Simulation summary

Pd5PtIn6 intermetallic in Cmmm by DFT (r2SCAN) → ρλ product along the least favorable axis 11.2 ×10⁻¹⁶ Ω m²
copper zinc silicide (Cu3Zn2Si) in P6_3/mmc by DFT (r2SCAN) → ρλ product along the least favorable axis 15.1 ×10⁻¹⁶ Ω m²